Computed values

optB88-vdW on rev-vdW-DF2 geometries predicts that an ordered monolayer of the alcohol C12H26O (R-OH → RO* + ½ H2, R = dodecyl) on bare Mo(110) (3.58 molecules per nm², 1 per cell) (remark: not checked against measurements) has an energy change per molecule on reaction of the gas with the uncoated surface (negative if energy is released) of -3.10 eV.
optB88-vdW on rev-vdW-DF2 geometries gives an ordered monolayer of the thiol C4H10S (R-SH → RS* + ½ H2, R = butyl) on clean Cu(111) (areal density 4.55 nm⁻², 1-molecule supercell) (remark: not checked against measurements; without the metal adatoms that real thiolates bind) an energy change per molecule on reaction of the gas with the uncoated surface (negative if energy is released) of -1.49 eV.
optB88-vdW on rev-vdW-DF2 geometries gives an ordered monolayer of the sulfonic acid C10H5F17O3S (R-SO3H → RSO3* + H*, R = 1H,1H,2H,2H-perfluorodecyl, H* on a surface anion) on bare α-Al2O3(0001) (2.56 molecules per nm², 1 per cell) (remark: not checked against measurements) an energy change per molecule on reaction of the gas with the uncoated surface (negative if energy is released) of -4.10 eV.